Simulation summary

We ran r2SCAN+rVV10 with HSE06 band edges on the 2D heterostructure WSeTe/WS2 (remark: this method failed a lab check: barrier for holes) and found that its valence band step from WSeTe to WS2 is -1.14 eV.
When the 2D heterostructure PtSeS/PtS2 is calculated with r2SCAN+rVV10 with HSE06 band edges (remark: this method failed a lab check: barrier for holes), the valence band step from PtSeS to PtS2 is -0.183 eV.
When the 2D heterostructure In2Se3-tet/WSe2 is calculated with r2SCAN+rVV10 with HSE06 band edges (remark: this method failed a lab check: barrier for holes), the valence band step from In2Se3-tet to WSe2 is 0.236 eV.
We ran r2SCAN+rVV10 with HSE06 band edges on ZrSeS on HfSe2 (remark: this method failed a lab check: barrier for holes) and found that its valence band step from ZrSeS to HfSe2 is 0.357 eV.
We ran r2SCAN+rVV10 with HSE06 band edges on the 2D heterostructure WSSe/WSe2 (remark: this method failed a lab check: barrier for holes) and found that its valence band step from WSSe to WSe2 is -0.0113 eV.
We ran r2SCAN+rVV10 with HSE06 band edges on the 2D heterostructure WTeSe/WSeS (remark: this method failed a lab check: barrier for holes) and found that its valence band step from WTeSe to WSeS is -0.488 eV.
We ran r2SCAN+rVV10 with HSE06 band edges on the 2D heterostructure MoSeS/MoSTe (remark: this method failed a lab check: barrier for holes) and found that its valence band step from MoSeS to MoSTe is 1.44 eV.
When the 2D heterostructure WTeS/MoTeS is calculated with r2SCAN+rVV10 with HSE06 band edges (remark: this method failed a lab check: barrier for holes), the valence band step from WTeS to MoTeS is -0.161 eV.
We ran r2SCAN+rVV10 with HSE06 band edges on the 2D heterostructure MoTe2/HfNCl (remark: this method failed a lab check: barrier for holes) and found that its valence band step from MoTe2 to HfNCl is -2.45 eV.
We ran r2SCAN+rVV10 with HSE06 band edges on the 2D heterostructure PtS2/WSSe (remark: this method failed a lab check: barrier for holes) and found that its valence band step from PtS2 to WSSe is 1.59 eV.
When the 2D heterostructure SnSe2/PtSe2 is calculated with r2SCAN+rVV10 with HSE06 band edges (remark: this method failed a lab check: barrier for holes), the valence band step from SnSe2 to PtSe2 is 0.678 eV.
We ran r2SCAN+rVV10 with HSE06 band edges on the 2D heterostructure MoS2/PtTe2 (remark: this method failed a lab check: barrier for holes) and found that its valence band step from MoS2 to PtTe2 is 1.61 eV.
We ran r2SCAN+rVV10 with HSE06 band edges on the 2D heterostructure MoTe2/WTe2 (remark: this method failed a lab check: barrier for holes) and found that its valence band step from MoTe2 to WTe2 is 0.319 eV.
We ran r2SCAN+rVV10 with HSE06 band edges on BiOI on phosphorene (remark: this method failed a lab check: barrier for holes) and found that its valence band step from BiOI to phosphorene is 1.40 eV.
When TeO2 on SnS2 is calculated with r2SCAN+rVV10 with HSE06 band edges (remark: this method failed a lab check: barrier for holes), the valence band step from TeO2 to SnS2 is -0.760 eV.
When the 2D heterostructure HfS2/WTe2 is calculated with r2SCAN+rVV10 with HSE06 band edges (remark: unreliable, as it has next to no gap; this method failed a lab check: barrier for holes), the valence band step from HfS2 to WTe2 is 2.01 eV.